Simulation summary

Sc3AsTe2 [R-3m, #166] was studied in r2SCAN, where its spectral width of the hyperbolic region equals 0.00 eV, its C* value in CIELAB colour space equals 2, its lightness L* equals 64, its colour coordinate a* equals 0.00, its b* value equals 2 and its smallest principal value of ħω_p equals 2.79 eV.

La2Pd5Ga3 [P-4m2, #115] was studied in r2SCAN, where its spectral width of the hyperbolic region equals 0.00 eV, its C* value in CIELAB colour space equals 6, its lightness L* equals 75, its colour coordinate a* equals 6, its b* value equals 0.0 and its smallest principal value of ħω_p equals 2.83 eV.

Within r2SCAN, D022 titanium trialuminide is found to have a spectral width of the hyperbolic region of 0.00 eV, a C* value in CIELAB colour space of 6, a lightness L* of 79.4, a colour coordinate a* of -5, a b* value of 2 and a smallest principal value of ħω_p of 4.14 eV.

Within r2SCAN, TaPd5 [Cmmm] is found to have a spectral width of the hyperbolic region of 0.00 eV, a C* value in CIELAB colour space of 4, a lightness L* of 82, a colour coordinate a* of 4, a b* value of -2 and a smallest principal value of ħω_p of 2.99 eV.

Within r2SCAN, SrIrIn5 [P4/mmm] is found to have a spectral width of the hyperbolic region of 0.00 eV, a C* value in CIELAB colour space of 2, a lightness L* of 83, a colour coordinate a* of 0.00, a b* value of 2 and a smallest principal value of ħω_p of 4.53 eV.

Sr5In2Bi6 [Pbam] was studied in r2SCAN, where its spectral width of the hyperbolic region equals 0.01 eV, its C* value in CIELAB colour space equals 4, its lightness L* equals 71, its colour coordinate a* equals 0.00, its b* value equals -4 and its smallest principal value of ħω_p equals 0.63 eV.

Within r2SCAN, ScZr [P-6m2, #187] is found to have a spectral width of the hyperbolic region of 0.00 eV, a C* value in CIELAB colour space of 5, a lightness L* of 80, a colour coordinate a* of 5, a b* value of 0.0 and a smallest principal value of ħω_p of 3.25 eV.

Within r2SCAN, Pd13Te2 [P-1, #2] is found to have a spectral width of the hyperbolic region of 0.00 eV, a C* value in CIELAB colour space of 3.7, a lightness L* of 84, a colour coordinate a* of 0.00, a b* value of 4 and a smallest principal value of ħω_p of 2.88 eV.